HSE06 ΔSCF on r²SCAN+rVV10 geometries predicts that a C atom (bonded to 2 H, C and Al; one of 3 alike) of intact adsorbed AlEt3 on amorphous SiO₂ surface with OH at an areal density of 4.1 nm⁻² (coverage 0.69 per nm²) (remark: not checked against measurements; one small patch, and a learned potential made the glass; the surface is metastable, as it has a lower form; at best metastable, as a reacted form is lower) has a core-level C 1s binding-energy shift (relative to C bonded to 2 H, C and Al in gaseous AlEt3) of -0.96 eV.